monoclinic TiSnTe4 (No. 10) by LDA → density of electronic states g(E) within roughly 0.4 eV on either side of the Fermi level 0.577 states/eV per atom
tetragonal ScBSe3 (No. 119), Co_B defect, under -1.5% of biaxial strain in the (001) plane (on the ordered crystal's own axes), 1 in 5 by LDA → spin polarization near the Fermi level -6.23 %, total magnetization of the cell 3.202 μ_B, largest atomic spin magnetic moment 2.101 μ_B
(11-20)-oriented trigonal InAlAsSb surface (No. 156), 13.0 Å film by PBE → EA 4.19 eV
orthorhombic TiNbSi4 (No. 38), Va_Nb[0] defect, 30-atom cell, from the pure elements by PET-OMat-S (machine-learned potential) → ΔE_f 2.38 eV